Within GGA-PBEsol, a trigonal In2GaSb3(11-20) slab (P3m1, #156) (4.5 Å slab) is found to have an electron affinity of 3.81 eV.